First-principles data

Si: the Si(001) surface with 1 Al, 2 O and 1 H added, structure f398f0 by r2SCAN -> energy difference ΔE with respect to the starting configuration -1.70 eV